Computed values

r2SCAN run on LiBSe₃ (P1̄, No. 2) finished: hole effective mass at 13° from the a* axis = 0.62 mₑ, hole effective mass at 13° from the b axis = 0.97 mₑ